{"formula": "BaTiTeO₆", "sg": "P3̄1c, trigonal", "xc": "DFT-HSE06", "calculated smallest valence-to-conduction band separation at the same k-point [eV]": 4.29, "calculated band-gap energy (incl. SOC) [eV]": 4.29}
{"formula": "Si3O3(PO4)2", "sg": "P-1", "xc": "DFT-HSE06", "calculated smallest valence-to-conduction band separation at the same k-point [eV]": 7.56}
{"formula": "La₂Gd₄O₉", "sg": "C2/m, monoclinic", "xc": "DFT-HSE06", "calculated smallest valence-to-conduction band separation at the same k-point [eV]": 5.24}
{"formula": "MgCd₂ZnO₄", "sg": "Imma, orthorhombic", "xc": "DFT-HSE06", "calculated smallest valence-to-conduction band separation at the same k-point [eV]": 1.94, "density [g/cc]": 6.98, "formation energy ΔEcp relative to the most competing phases [meV/atom]": 85}